Calculated properties

At the DFT (r2SCAN) level, an O atom (bonded to 2 In, 1 Ga and 1 Zn; 3.36 Å from the defect) at interstitial H (charge -1; as a hydroxyl; nearest metals Zn at 2.3 Å, Ga at 2.5 Å, Zn at 2.8 Å, Ga at 2.9 Å and Ga at 3.2 Å) in InGaZnO$_{4}$ in the amorphous phase (remark: not checked against measurements; a learned potential made the glass; it may ionize in a larger cell; metals trap two of the electrons, and in HSE06 such forms are almost never as stable as charge +1; includes a lasting rearrangement of the glass; without the cell's charged background, about 0.2 eV higher per unit of positive charge; with the core hole its sign may differ) shows an initial-state O 1s core-level shift (CLS) from the mean O binding energy in the defect-free film of -0.06 eV and an initial-state contribution to the O 1s binding energy shift, referenced to the same atom with no defect present of -0.11 eV.

According to DFT (r2SCAN), an O atom (neighbours Zn at 1.89 Å (which has 3 O), In at 2.18 Å (5 O), In at 2.27 Å (5 O), In at 2.27 Å (5 O); 2.61 Å from the defect) at an O vacancy (charge +2; the missing O was bonded to 2 In and 2 Zn; nearest metals Zn at 2.3 Å, In at 2.6 Å, Zn at 2.8 Å, In at 2.8 Å and Ga at 3.1 Å) in amorphous indium gallium zinc oxide with an atomic ratio of In:Ga:Zn = 5:1:3 (remark: not checked against measurements; a learned potential made the glass; includes a lasting rearrangement of the glass; without the cell's charged background, about 0.2 eV higher per unit of positive charge; with the core hole its sign may differ) has an initial-state O 1s core-level shift (CLS) from the mean O binding energy in the defect-free film of 1.19 eV and an initial-state contribution to the O 1s binding energy shift, referenced to the same atom with no defect present of 0.71 eV.

According to DFT (r2SCAN), an O atom (bonded to 2 Ga and 1 Zn; 3.96 Å from the defect) at an O vacancy (charge +2; the missing O was bonded to 1 In and 2 Ga; nearest metals In at 2.2 Å, Ga at 2.7 Å, Ga at 2.8 Å, In at 3.3 Å and Ga at 3.5 Å) in amorphous indium gallium zinc oxide with an atomic ratio of In:Ga:Zn = 1:4:1 (remark: not checked against measurements; a learned potential made the glass; without the cell's charged background, about 0.2 eV higher per unit of positive charge; with the core hole its sign may differ) has an initial-state O 1s core-level shift (CLS) from the mean O binding energy in the defect-free film of 0.09 eV and an initial-state contribution to the O 1s binding energy shift, referenced to the same atom with no defect present of -0.07 eV.

At the DFT (r2SCAN) level, an O atom (bonded to 1 Ga and 2 Zn; 2.75 Å from the defect) at an O vacancy (charge +2; the missing O was bonded to 1 In and 3 Zn; nearest metals In at 2.1 Å, Zn at 2.3 Å, Zn at 2.5 Å, Zn at 2.8 Å and Ga at 3.4 Å) in amorphous indium gallium zinc oxide with an atomic ratio of In:Ga:Zn = 1:1:2 (remark: not checked against measurements; a learned potential made the glass; without the cell's charged background, about 0.2 eV higher per unit of positive charge; with the core hole its sign may differ) shows an initial-state O 1s core-level shift (CLS) from the mean O binding energy in the defect-free film of 0.13 eV and an initial-state contribution to the O 1s binding energy shift, referenced to the same atom with no defect present of 0.48 eV.

At the DFT (r2SCAN) level, an O atom (bonded to 1 Ga and 2 Zn; 2.91 Å from the defect) at an O vacancy holding one H (charge -1; as H on metal; the missing O was bonded to 3 Ga; nearest metals In at 1.6 Å, Zn at 1.7 Å, In at 2.6 Å, Ga at 2.7 Å and Zn at 3.9 Å) in amorphous indium gallium zinc oxide with an atomic ratio of In:Ga:Zn = 1:2:1 (remark: not checked against measurements; a learned potential made the glass; metals trap two of the electrons, and in HSE06 such forms are almost never as stable as charge +1; without the cell's charged background, about 0.2 eV higher per unit of positive charge; with the core hole its sign may differ) shows an initial-state O 1s core-level shift (CLS) from the mean O binding energy in the defect-free film of -0.54 eV and an initial-state contribution to the O 1s binding energy shift, referenced to the same atom with no defect present of 0.01 eV.